Crystal	Space group	Case	Functional	Remark	Result
Ta-Co-Al compound Ta2Co2Al	P4/mbm	under biaxial strain of +1.5% in the (001) plane	MS-B86bl	doubtful: the k-mesh, or the interpolation on it, may be too coarse	electronic DOS in a window of about ±0.2 eV centered on the Fermi energy 0.663 states/eV per atom
gold gallium antimonide (Au4Ga3Sb)	I4/mmm	-	r2SCAN meta-GGA	-	calculated band-gap energy 0.00 eV
Sr2Ca2SiGe	Imma	+1.5% biaxial strain in the (001) plane	MVS	-	calculated band-gap energy 1.04 eV
Ca-Mg-Pd-Al compound Ca2MgPd4Al3	P-4m2	-	r2SCAN meta-GGA	-	density 5.239 g/cm^3; mean nearest-neighbour distance 2.659 angstrom; a 4.365 angstrom; cell length c 10.16 angstrom; average distance from the Pd site to its first coordination shell 2.537 angstrom
tin selenide (Sn3Se4)	P21/c	-	r2SCAN+rVV10	-	density 6.003 g/cm^3; mean nearest-neighbour distance 2.703 angstrom; a 7.165 angstrom; b 7.080 angstrom; cell length c 7.420 angstrom; angle β between the conventional lattice vectors a and c 98.97 degrees
yttrium nickel aluminum germanide (Y2NiAl4Ge2)	I4/mmm	ε_biax = -3.6% in the (110) plane, all other strains zero	PET-OMat-S (machine-learned potential)	-	strain energy Es 36.72 meV/atom; mean in-plane stress σ∥ (positive = tensile) -9.732 GPa
cobalt nitride (Co6N)	P-31m	AFM, alternating (0001) planes	r2SCAN meta-GGA	-	electronic DOS in a window of about ±0.2 eV centered on the Fermi energy 0.870 states/eV per atom; maximum atom-resolved spin moment 1.553 μB
Co-Au-Cu-In compound Co2AuCu2In	P3m1	under 4 GPa pressure	DFT (PBEsol)	-	relative volume change -2.303 %
LaMnNP	P4/nmm	NSP calculation	TM	-	electronic DOS in a window of about ±0.4 eV centered on the Fermi energy 0.612 states/eV per atom
lead zirconium titanium oxide (Pb2ZrTiO6)	Pmm2	under biaxial strain of +0.75% in the (001) plane	PBE0	-	calculated band-gap energy 4.12 eV
C6Br6	P21/c	+1.5% biaxial strain in the (100) plane	rVV10	-	average electron effective mass 0.54 m₀
Hf3PtS7Se	P3m1	-	r2SCAN+D3(BJ)	-	hole effective mass (harmonic mean over directions) 0.326 m₀; Voigt–Reuss–Hill shear modulus 29.41 GPa; Hill-averaged Young's modulus 71.71 GPa; stiffness matrix element C11 163.8 GPa; stiffness matrix element C12 35.09 GPa